Simulation summary

According to r2SCAN+rVV10, 2H-MoSe2 (P63/mmc) with a substitutional Cl_Se density of 3.2×10²⁰ cm⁻³ (1% of the Se sublattice) (3D bulk layered phase, charge-neutral ordered dopants, undoped r2SCAN+rVV10 cell, 3m dopant site) (remark: not checked against measurements; another form is close in energy, and other methods may prefer it) has an interatomic distance from Cl averaged over its first nearest neighbors (1NN) of 2.496 Å, a Cl offset from the regular lattice position of 0.06 Å, a M_tot per dopant of 0.11 μ_B and a ⟨dNN⟩ of the replaced atom in the pure host of 2.530 Å.